compound & space group & measured & method & incompressibility [GPa] \\
\hline
HgBeO$_2$ & P1, No. 1 & - & r2SCAN+rVV10 & 76 \\
GaHfSe$_3$ & R3m, No. 160 & - & r2SCAN+rVV10 & 34 \\
WSi2 & Fddd & WSi2 (I4/mmm): bulk modulus 222 GPa & DFT (r2SCAN) & 235 \\
ScRhGe & Ima2, No. 46 & - & DFT (r2SCAN) & 149 \\
Ni$_{12}$Si$_3$As & Im$\bar{3}$m, No. 229 & - & DFT (r2SCAN) & 231 \\
Ba2PdGeSi2 & P21 & - & r2SCAN+rVV10 & 59 \\
K$_6$Ir$_2$O$_9$ & P2$_1$/c, No. 14 & - & DFT (r2SCAN) & 34 \\
CoPt$_2$ & P6$_3$mc, No. 186 & - & DFT (r2SCAN) & 232 \\
Mg$_2$GeSiN$_4$ & Pmn2$_1$, No. 31 & - & DFT (r2SCAN) & 174 \\
monoclinic PdBi$_2$ & - & - & DFT (r2SCAN) & 58 \\
CdVO3 & P21/c & - & r2SCAN+U & 205 \\
BiCuS & Pnma & - & DFT (r2SCAN) & 51 \\